Simulation summary

HSE06 on r²SCAN geometries run on a-InGaZnO4 model prepared by cooling at 3 K/ps, O atom (bonded to 2 In and 2 Zn; 3.84 Å from the defect) at interstitial H (charge +1; as a hydroxyl; nearest metals Ga at 2.3 Å, Ga at 2.7 Å, In at 2.8 Å, Zn at 2.9 Å and In at 3.0 Å) (remark: such values missed their lab check; a learned potential made the glass; includes a lasting rearrangement of the glass) finished: quadrupole coupling C_Q of ¹⁷O = 2.46 MHz
HSE06 on r²SCAN geometries run on amorphous oxide of In and Ga in the atomic ratio 1:1, O atom (bonded to 1 In and 2 Ga; 3.35 Å from the defect) at an O vacancy holding two H (charge +2; as one H on metal and a hydroxyl; the missing O was bonded to 2 In and 1 Ga; nearest metals Ga at 1.9 Å, In at 2.3 Å, In at 2.3 Å, Ga at 3.6 Å and In at 3.7 Å) (remark: such values missed their lab check; a learned potential made the glass) finished: quadrupole coupling C_Q of ¹⁷O = 4.76 MHz
LAK on r²SCAN geometries run on amorphous In-Ga-Zn oxide (In:Ga:Zn = 2:2:1), O atom (bonded to 2 In and 1 Ga; 3.60 Å from the defect) at interstitial H (charge -1; as a hydroxyl; nearest metals Ga at 2.3 Å, In at 2.6 Å, In at 2.7 Å, Ga at 2.7 Å and In at 2.9 Å) (remark: such values missed their lab check; a learned potential made the glass; the structure isn't a minimum in HSE06; metals trap two of the electrons, and in HSE06 such forms are almost never as stable as charge +1; the sign means little, as η is near 1) finished: quadrupole coupling C_Q of ¹⁷O = 2.67 MHz
LAK on r²SCAN geometries run on amorphous phase of In-Ga-Zn-O with 3:1:2 cation stoichiometry, O atom (bonded to 1 In and 2 Zn; 3.54 Å from the defect) at an O vacancy (charge +2; the missing O was bonded to 1 In, 1 Ga and 2 Zn; nearest metals Zn at 2.6 Å, Zn at 2.9 Å, Ga at 3.1 Å, In at 3.1 Å and In at 3.4 Å) (remark: such values missed their lab check; a learned potential made the glass; includes a lasting rearrangement of the glass) finished: quadrupole coupling C_Q of ¹⁷O = 3.19 MHz